Calculated properties

Q: What does DFT-PBEsol give for V$_{2}$MnCo intermetallic (P4/mmm, tetragonal)?
A: The magnetization M is 0.39 μ_B/atom.